Simulation summary

Task: estimate the r²SCAN+rVV10 result for a full inhibitor layer of octylphosphonic acid (bound by OctPO3H2 → OctPO3H2*) on amorphous Al2O3 with 7.2×10¹⁴ OH/cm² (lateral cell area 1.11 nm², 4.5 molecules per square nanometre) (remark: one patch of a glass that a learned potential made; some protons have moved; the slab has a lower form).
Answer: mean surface-adsorbate O-Al bond length 1.86 Å, mean net Bader charge of the largest adsorbed fragment per molecule -0.69 e and dipole moment change per cell with respect to the uninhibited surface (positive end outward = positive) 0.42 e Å